Computed values

In3PAsSb [Imm2] was studied in revPBE (remark: doubtful: it includes the strain energy of another functional's geometry), where its ΔHf equals -0.2 eV per atom.